otherwise clean InN(10-10), reaction CH3* → CH2* + H* (decomposition of an adsorbed fragment; the group's H moves to a surface N atom that is three or more bonds from its site, and its C atom bonds to a surface In atom that is two bonds from its site) at two bonded surface atoms (In-CH3 and N-H), 1.61 nm² cell | rev-vdW-DF2//r2SCAN+rVV10 (remark: r2SCAN+rVV10 missed its lab check on barriers; its electronic state is in doubt; the path was followed in a higher electronic state) | activation barrier: 1.18 eV | reverse barrier: 1.03 eV
slab of Ge(110) whose top-layer atoms are each capped with one H, etch step F2(g) → F (on a further Ge) + F (on a further H), with the surface's Ge-Ge and Ge-H parted, which frees HF, with the surface's Ge-Ge formed (the first reaction of F2 near the Ge-Ge back bond of (*Ge)(*GeH)GeF2; once the site has reacted with 1 HF), cell area 1.36 nm² | RPBE//r2SCAN+rVV10 (remark: r2SCAN+rVV10 missed its lab check on barriers; another bond may react more easily; the saddle may be that of another motion) | activation barrier (from the adsorbed state): -0.02 eV | transition-state energy (relative to the separated reactants): 0.01 eV | reverse barrier: 5.17 eV | overall barrier (largest rise from any state to a later one): 0.04 eV
GaN(10-10), with one OH on each top Ga and one H on each top N, etch step *Ga + *OH + HF(g) + NH3(g) → *Ga-F + H2O(g) + NH3(g) (HF turning OH into H2O, with NH3 as the proton's relay), 0.99 nm² cell | RPBE//r2SCAN+rVV10 (remark: not checked against measurements; a higher saddle may lie on the way; the saddle covers only a later part of the step) | activation barrier (from the start of the path): 0.55 eV | transition-state energy (relative to the separated reactants): -0.17 eV | overall barrier (largest rise from any state to a later one, desorption included): 0.55 eV
hydroxylated α-Al2O3(0001), with 15.3 bridging OH per nm², reaction O-H* + O-AlBr2* → (O)2AlBr* + HBr (later ligand exchange; following O-H* + AlBr3 → O-AlBr2* + HBr; the grafted Al is bonded to one O and two OH of the surface), 1.37 nm² cell | r2SCAN+rVV10 (remark: this method missed its lab check on barriers) | activation barrier: 0.42 eV | reverse barrier (from an intermediate): 0.18 eV | overall barrier (largest rise from any state to a later one, desorption included): 0.80 eV
β-Si3N4(0001) functionalized with 6.0 NH2 and 6.0 NH per square nanometer, reaction N-SiH2(NEt2)* + NH3 + NH3 → N-SiH2(NH2)* + HNEt2 + NH3 (co-reactant's ligand exchange; following N-H* + SiH2(NEt2)2 → N-SiH2(NEt2)* + HNEt2; the grafted Si is bonded to one NH of the surface), cell area 1.50 nm² | HSE06-D3(BJ)//r2SCAN+rVV10 with a CCSD(T) cluster correction (remark: r2SCAN+rVV10 missed its lab check on barriers) | activation barrier (from the adsorbed state): 1.44 eV | transition-state energy (relative to the separated reactants): 0.78 eV | reverse barrier (from the adsorbed products): 1.35 eV
hydroxylated rutile-SnO2(110) carrying 4.7 terminal OH nm⁻² and 4.7 bridging OH nm⁻², reaction O-Sn(NMe2)3* + O3 → O-Sn(NMe2)2(NMeCH2-OOOH)* (oxidant's insertion; following O-H* + Sn(NMe2)4 → O-Sn(NMe2)3* + HNMe2; the grafted Sn is bonded to one O and one OH of the surface), 1.29 nm² supercell | r2SCAN+rVV10 (remark: not checked against measurements; one determinant describes ozone poorly; sensitive to the slab's thickness; the starting surface has a lower form) | activation barrier (from an intermediate): 0.22 eV | transition-state energy (relative to the separated reactants): -0.79 eV | reverse barrier: 1.97 eV
amorphous-phase HfF4, ligand transfer F* + SiHCl(CH3)2 → H* + SiFCl(CH3)2, which hands H to a top Hf atom (originally bonded to 6 F), 1.39 nm² supercell | rev-vdW-DF2//r2SCAN+rVV10 (remark: r2SCAN+rVV10 missed its lab check on barriers; one site of one small amorphous model) | activation barrier (from the adsorbed state): 1.22 eV | transition-state energy (relative to the separated reactants): 0.53 eV | reverse barrier (from the adsorbed products): 0.20 eV | overall barrier (largest rise from any state to a later one, desorption included): 1.59 eV
amorphous SiO2 with a free OH density of 1.4 nm⁻², etch step (*O)3SiF + HF(g) + H2O(g) → (*O)2SiF2 + *OH + H2O(g) (HF breaking the Si-O back bond, with H2O as the proton's relay), reacting Si: initial d(Si-F) = 1.58 Å, d(Si-O) = 1.63, 1.63, 1.65 Å, 1.65 Å bond broken, 1.45 nm² supercell | RPBE//r2SCAN+rVV10 (remark: r2SCAN+rVV10 missed its lab check on barriers; a barrierless path may exist; a lower path may exist; one patch of a glass that a learned potential made; one site of one small amorphous model; other bonds change too; the saddle covers only part of the step; the surface is metastable, as it has a lower form) | activation barrier (from the adsorbed state): 1.24 eV | transition-state energy (relative to the separated reactants): 0.84 eV | reverse barrier (from the adsorbed products): 2.58 eV
amorphous phase of GeS2, reaction S-S + NH3 → S-NH2 + H-S of one molecule with one S-S bond, at the bond site of the lowest-energy saddle point identified | r2SCAN on r2SCAN+rVV10 geometries (remark: barely checked against measurements; a learned potential made the glass; probably about 0.2 eV too low, to judge by coupled cluster on molecules; includes the molecule's move from another atom, where it may react more easily) | activation barrier (from the molecule's lowest state beside the bond): 2.01 eV
hydroxylated ZnO(0001) (wurtzite) with 5.6 μ-OH per nm², reaction O-H* + InCl3 → O-InCl2* + HCl (first ligand exchange), cell area 1.08 nm² | RPBE//r2SCAN+rVV10 (remark: r2SCAN+rVV10 missed its lab check on barriers; the polar slab has an unscreened field; the saddle may be that of another motion) | activation barrier (from an intermediate): 2.08 eV | transition-state energy (relative to the separated reactants): -0.10 eV | reverse barrier (from an intermediate): 0.99 eV | overall barrier (largest rise from any state to a later one, desorption included): 2.08 eV
(10-14) surface of CoCl2, ligand transfer Cl* + CF3COOH → CF3COO* + HCl, which hands CF3COO to a top Co atom (originally bonded to 5 Cl), 1.49 nm² supercell | ωB97M-V//r2SCAN+rVV10 (remark: r2SCAN+rVV10 missed its lab check on barriers; a lower path may exist) | activation barrier (from the adsorbed state): 0.93 eV | transition-state energy (relative to the separated reactants): 0.08 eV | reverse barrier (from the adsorbed products): 0.17 eV | overall barrier (largest rise from any state to a later one, desorption included): 1.19 eV
amorphous ZrF4, ligand transfer F* + TiCl4 → Cl* + TiFCl3, which hands Cl to a top Zr atom (originally bonded to 6 F), 1.39 nm² cell | HSE06-D3(BJ)//r2SCAN+rVV10 (remark: r2SCAN+rVV10 missed its lab check on barriers; a higher saddle may lie on the way; one site of one small amorphous model) | activation barrier (from the adsorbed state): 0.03 eV | transition-state energy (relative to the separated reactants): -0.54 eV | reverse barrier (from the adsorbed products): 0.03 eV | overall barrier (largest rise from any state to a later one, desorption included): 0.62 eV